Computed values

Calculations on Ru3V2Zr (space group P4/mmm) with r²SCAN+SOC yield a mean atomic volume of 14.8 Å^3/atom.
With r2SCAN, we obtain for Pb5Sn3O12 (space group P1) (remark: doubtful) a hole effective mass (harmonic mean over directions) of 3.088 m0.
With PBEsol, we obtain for AlGa2B3N2As4 (space group Cm) a lattice constant a of 17.98 angstrom, a b lattice parameter of 3.403 angstrom, a lattice parameter c of 6.004 angstrom, a theoretical density of 5.040 g/cm3, a mean NN distance of 1.915 angstrom and a β angle of the conventional unit cell of 109.2 deg.
Calculations on La6InPb3 (space group Pmm2) with PBEsol yield a K_0 of 41 GPa.
With evGW0@r²SCAN, we obtain for Sc2Si4O11 (space group P-1) a calculated E_g^dir of 7.759 eV.
Calculations on Sn2Cs2Cl5I (space group Amm2) (+2% biaxial strain in the (001) plane) with MACE-MPA-0 (machine-learned potential) yield a total energy per atom referenced to zero strain of 3.878 meV atom⁻¹ and a mean in-plane stress σ_∥ (positive = tensile) of 0.766 GPa.
With PBEsol+D3, we obtain for CsGeAs (space group P3m1) a Voigt–Reuss–Hill shear modulus of 19.67 GPa, an aggregate Young's modulus Y (VRH) of 49.77 GPa, an elastic tensor component C11 of 66.34 GPa, an elastic tensor component C12 of 19.67 GPa and an elastic tensor component C13 of 22.64 GPa.
With HSE06, we obtain for CdRb2O2 (space group I4/mmm) a lattice constant a of 4.160 angstrom, a lattice parameter c of 14.52 angstrom, a theoretical density of 4.168 g/cm3 and a mean NN distance of 2.306 angstrom.
With SevenNet-0 (machine-learned potential), we obtain for HgMgS2 (space group P3m1) a Voigt–Reuss–Hill shear modulus of 15.64 GPa, an aggregate Young's modulus Y (VRH) of 42.46 GPa, an elastic tensor component C11 of 71.85 GPa, an elastic tensor component C12 of 43.41 GPa, an elastic tensor component C13 of 34.51 GPa and an elastic tensor component C33 of 77.47 GPa.
With LDA, we obtain for GeO2 (space group Pna21) (+1% uniaxial strain along [100]) a total energy per atom referenced to zero strain of 0.045 meV atom⁻¹ and a tension-positive uniaxial stress of 0.350 GPa.
Calculations on Al3Cu4Ti (space group P4/mmm) with PET-OMat-S (machine-learned potential) (remark: without LO-TO splitting) yield a highest Γ-point phonon frequency of 324 cm^-1.
With PBEsol, we obtain for SnCr2NiO6 (space group R3) a lowest q = 0 optical phonon frequency ν_opt (minus sign if imaginary) of 173.2 cm^-1.
Calculations on YPO2S (space group P3m1) with HSE06 yield a calculated E_g^dir of 3.399 eV.
Calculations on Hf2ZrTiN4 (space group P3m1) with PET-OMAD-S (machine-learned potential) yield a lowest q = 0 optical phonon frequency ν_opt (minus sign if imaginary) of 94.59 cm^-1.
With MACE-MPA-0 (machine-learned potential), we obtain for Sr2CaInO (space group P4/mmm) a K_0 of 42 GPa.
With PBEsol, we obtain for SnLiCsCl6 (space group P312) an electron effective mass of 1.07 m0.
With r2SCAN, we obtain for ZrSiC2 (space group P6_3mc) a formation enthalpy of -0.14 eV per atom.
With HSE06, we obtain for LuCoIrGe2 (space group I-4m2) (+1.5% biaxial strain in the (001) plane) a calculated band gap E_g of 0.00 eV.
With HSE06, we obtain for HfMnBr6 (space group R-3) (remark: without LO-TO splitting) a highest Γ-point phonon frequency of 210 cm^-1.
Calculations on AgCu2InSe4 (space group I-42m) (on the lattice of AgCd2InSe4) with PBEsol+DMFT yield a largest local d moment surviving at long times in the paramagnet of 0.027 Bohr magnetons, a largest unscreened (instantaneous) d-shell local moment of 0.382 Bohr magnetons and a quasiparticle mass renormalization of 1.007.
Calculations on Sr2HfSnO6 (space group C2/m) with r²SCAN+rVV10 yield a calculated band gap E_g of 4.99 eV.
Calculations on HgAl4As4Se (space group R3m) with r2SCAN yield a formation enthalpy of -0.57 eV per atom.
With r2SCAN, we obtain for CuCo3NbTa (space group R3m) (+3% biaxial strain in the (0001) plane, other dimensions held) a calculated band gap E_g of 0.00 eV.
With vdW-DF-cx, we obtain for WTaSe2Te2 (space group P-6m2) an electronic density of states near the Fermi level (within about 0.2 eV) of 0.746 states/eV per atom.